First-principles data

Sn adsorbed on free-standing single-layer InSe by r2SCAN+rVV10 (remark: not checked against measurements) -> formation energy when neutral (from α-Sn) 2.22 eV
Ti-on-W substitutional defect in unsupported monolayer 2H-WSe<sub>2</sub> subjected to 2% equibiaxial compression by r2SCAN+rVV10 (remark: a lower bound, as the guest's own compounds aren't counted; not checked against measurements) -> formation energy when neutral (W-rich, with Ti from hcp Ti) -0.68 eV, formation energy when neutral (Se-rich, with Ti from hcp Ti) -2.26 eV
(OH<sub>2</sub>)_S in free-standing monolayer 2H-MoS<sub>2</sub> by HSE06 hybrid DFT (remark: the same atoms are lower as another defect; not checked against measurements) -> formation energy when neutral (from O2 gas, H2 gas and α-S) 0.69 eV
intralayer interstitial Mo_i in unsupported monolayer MoSi<sub>2</sub>N<sub>4</sub> by HSE06 hybrid DFT (remark: the same atoms are lower as another defect; not checked against measurements) -> formation energy when neutral (from bcc Mo) 8.46 eV